First-principles data

[HSE06+rVV10 on r²SCAN+rVV10 geometries] one V atom on free-standing graphene with a single C vacancy whose 3 rim atoms are replaced by N (remark: not checked against measurements; leaving the opening costs more): barrier to pass through the sheet from where it lands = 2.87 eV
[r²SCAN+rVV10] one Ag atom on free-standing monolayer h-BN with a six-atom hole (one ring) whose 6 rim atoms each carry one H (remark: not checked against measurements): barrier to pass through the sheet from where it lands = 0.87 eV
[r²SCAN+rVV10] one Al atom on free-standing monolayer 1H-WSe2 with two Se vacancies, one in each face and as close as they can be (remark: not checked against measurements; assumes that the spin changes freely): barrier to pass through the sheet from where it lands = 1.93 eV
[HSE06+rVV10 on r²SCAN+rVV10 geometries] isolated Sb atom on substrate-free 1H-MoS₂ single layer with a through-thickness S divacancy, one S atom missing from each face at the same lateral site (remark: not checked against measurements): barrier to pass through the sheet from where it lands = 2.93 eV